First-principles data

When Ti4C3O in R-3m is calculated with r2SCAN, the electron phonon coupling lambda is 0.61, the three lowest branches share of lambda is 29 %, the superconducting temperature is 6.6 K, the superconducting temperature anisotropic is 10 K, the superconducting temperature by McMillan's formula is 7.3 K and the superconducting temperature by Allen and Dynes formula is 7.5 K.